{"formula": "HgCd3S3Se", "sg": "Amm2, #38", "xc": "HSE06", "effective mass of electrons [m_0]": 0.12}
{"formula": "ZnNaCsS2", "sg": "C2/c, #15", "case": "-1.5% uniaxial strain along [100]", "xc": "PBEsol", "effective mass of electrons [m_0]": 0.25}